Calculated properties

compound & space group & method & result & lab value \\
\hline
gallium(III) sulfide & Cmc21, orthorhombic & r²SCAN, of the electrons alone & birefringence δ 0.064; RI 2.418 & Ga2S3 (β, monoclinic, Cc): size of the birefringence = 0.0239 (single crystal) \\
sodium scandium selenide NaScSe2 & R-3m, rhombohedral & r²SCAN, of the electrons alone, at long wavelengths & birefringence δ 0.465; RI 2.517 & - \\
barium copper scandium telluride BaCuScTe3 & Cmcm, orthorhombic & r²SCAN, of the electrons alone, at long wavelengths & birefringence δ 0.361; RI 3.100 & - \\
KClF2 & R-3m, rhombohedral & HSE06, of the electrons alone, at long wavelengths & birefringence δ 0.297; RI 1.503 & - \\
platinum gallium selenide PtGa2Se4 & I4/m, tetragonal & r²SCAN, of the electrons alone, at long wavelengths & birefringence δ 0.117; RI 2.916 & - \\
BeBrCl & Cmc21, orthorhombic & r²SCAN, of the electrons alone, at long wavelengths & birefringence δ 0.093; RI 1.747 & - \\
cesium silver bismuth chloride double perovskite & - & r²SCAN, of the electrons alone & birefringence δ 0.000; RI 1.969 & - \\
verneite (Na2Ca3Al2F14) & - & r²SCAN, of the electrons alone, at long wavelengths & birefringence δ 0.000; RI 1.410 & - \\
KPd2S3 & R-3m & r²SCAN, of the electrons alone, at long wavelengths & birefringence δ 1.295 & - \\
NaSr2IO6 & R-3, rhombohedral & r²SCAN, of the electrons alone, at long wavelengths & birefringence δ 0.004; RI 1.788 & - \\
lithium scandium selenide LiScSe2 & Fd-3m, cubic & r²SCAN, of the electrons alone, at long wavelengths & birefringence δ 0.000; RI 2.691 & - \\
rubidium cadmium germanide Rb2CdGe4 & Imm2, orthorhombic & r²SCAN, of the electrons alone, at long wavelengths & birefringence δ 1.009; RI 2.544 & - \\